Simulation summary

ωB97M-V/SMD//B3LYP-D4 with no outer waters run on aqueous C2H2N3⁻, singlet; ligand, in any protonation state: 1,2,4-triazole finished: intrinsic atomic orbital (IAO) charge of the most negative donor atom = -0.59 e
ωB97M-V/SMD//B3LYP-D4 with no outer waters run on N2H4 in water, singlet; ligand, in any protonation state: hydrazine finished: intrinsic atomic orbital (IAO) charge of the most negative donor atom = -0.59 e, q_IAO(most positive H) = 0.305 e
ωB97M-V/SMD//B3LYP-D4 with no outer waters run on aqueous C6H18N4, singlet; ligand, in any protonation state: triethylenetetramine finished: intrinsic atomic orbital (IAO) charge of the most negative donor atom = -0.72 e, q_IAO(most positive H) = 0.290 e
ωB97M-V/SMD//B3LYP-D4 with no outer waters run on CO3²⁻ anion in an aqueous medium, singlet; ligand, in any protonation state: carbonate finished: intrinsic atomic orbital (IAO) charge of the most negative donor atom = -0.93 e
ωB97M-V/SMD//B3LYP-D4 with no outer waters run on H2NSO3⁻ in aqueous solution, singlet; ligand, in any protonation state: sulfamate finished: intrinsic atomic orbital (IAO) charge of the most negative donor atom = -1.08 e, q_IAO(most positive H) = 0.327 e
ωB97M-V/SMD//B3LYP-D4 with no outer waters run on aqueous CH4O3S, singlet, protonated at sulfuryl O; ligand, in any protonation state: methanesulfonate finished: intrinsic atomic orbital (IAO) charge of the most negative donor atom = -0.98 e, q_IAO(most positive H) = 0.446 e
ωB97M-V/SMD//B3LYP-D4 with no outer waters run on aqueous S²⁻, singlet; ligand, in any protonation state: sulfide finished: intrinsic atomic orbital (IAO) charge of the most negative donor atom = -2 e
ωB97M-V/SMD//B3LYP-D4 with no outer waters run on NO3⁻ in aqueous solution, singlet; ligand, in any protonation state: nitrate finished: intrinsic atomic orbital (IAO) charge of the most negative donor atom = -0.60 e
ωB97M-V/SMD//B3LYP-D4 with no outer waters run on aqueous C3H6NO3⁻, singlet, protonated at alcohol O; ligand, in any protonation state: L-serinate finished: intrinsic atomic orbital (IAO) charge of the most negative donor atom = -0.78 e, q_IAO(most positive H) = 0.382 e
ωB97M-V/SMD//B3LYP-D4 with no outer waters run on aqueous C10H13N2O8³⁻, singlet, protonated at amine N; ligand, in any protonation state: ethylenediaminetetraacetate finished: intrinsic atomic orbital (IAO) charge of the most negative donor atom = -0.80 e, q_IAO(most positive H) = 0.342 e
ωB97M-V/SMD//B3LYP-D4 with no outer waters run on C6H5NO2 in water, singlet, protonated at ring N; ligand, in any protonation state: picolinate finished: intrinsic atomic orbital (IAO) charge of the most negative donor atom = -0.73 e, q_IAO(most positive H) = 0.381 e
ωB97M-V/SMD//B3LYP-D4 with no outer waters run on H2S in water, singlet; ligand, in any protonation state: sulfide finished: intrinsic atomic orbital (IAO) charge of the most negative donor atom = -0.24 e, q_IAO(most positive H) = 0.122 e
ωB97M-V/SMD//B3LYP-D4 with no outer waters run on C4H7NO4 in water, singlet, protonated at amine N and carboxyl O; ligand, in any protonation state: iminodiacetate finished: intrinsic atomic orbital (IAO) charge of the most negative donor atom = -0.74 e, q_IAO(most positive H) = 0.438 e
ωB97M-V/SMD//B3LYP-D4 with no outer waters run on aqueous C4H5O5⁻, singlet, closed by a hydrogen bond from an acidic OH to another of its oxygens, protonated at alcohol O and carboxyl O; ligand, in any protonation state: L-malate finished: intrinsic atomic orbital (IAO) charge of the most negative donor atom = -0.69 e, q_IAO(most positive H) = 0.391 e
ωB97M-V/SMD//B3LYP-D4 with no outer waters run on C2H4NO2⁻ in aqueous solution, singlet, protonated at amide N; ligand, in any protonation state: acetohydroxamate finished: intrinsic atomic orbital (IAO) charge of the most negative donor atom = -0.87 e, q_IAO(most positive H) = 0.310 e
ωB97M-V/SMD//B3LYP-D4 with no outer waters run on C10H15N2O8⁻ in aqueous solution, singlet, protonated at amine N ×2 and carboxyl O; ligand, in any protonation state: ethylenediaminetetraacetate finished: intrinsic atomic orbital (IAO) charge of the most negative donor atom = -0.76 e, q_IAO(most positive H) = 0.440 e
ωB97M-V/SMD//B3LYP-D4 with no outer waters run on H2SO3 in water, singlet, protonated at O ×2; ligand, in any protonation state: sulfite finished: intrinsic atomic orbital (IAO) charge of the most negative donor atom = -0.97 e, q_IAO(most positive H) = 0.414 e
ωB97M-V/SMD//B3LYP-D4 with no outer waters run on C3H3O4⁻ in aqueous solution, singlet, closed by a hydrogen bond from an acidic OH to another of its oxygens, protonated at carboxyl O; ligand, in any protonation state: malonate finished: intrinsic atomic orbital (IAO) charge of the most negative donor atom = -0.72 e, q_IAO(most positive H) = 0.385 e
ωB97M-V/SMD//B3LYP-D4 with no outer waters run on C2H3N3 in water, singlet, protonated at ring N; ligand, in any protonation state: 1,2,3-triazole finished: intrinsic atomic orbital (IAO) charge of the most negative donor atom = -0.29 e, q_IAO(most positive H) = 0.379 e
ωB97M-V/SMD//B3LYP-D4 with no outer waters run on aqueous C4H5NO4²⁻, singlet; ligand, in any protonation state: iminodiacetate finished: intrinsic atomic orbital (IAO) charge of the most negative donor atom = -0.79 e, q_IAO(most positive H) = 0.285 e
ωB97M-V/SMD//B3LYP-D4 with no outer waters run on CH4N2O in water, singlet; ligand, in any protonation state: urea finished: intrinsic atomic orbital (IAO) charge of the most negative donor atom = -0.74 e, q_IAO(most positive H) = 0.345 e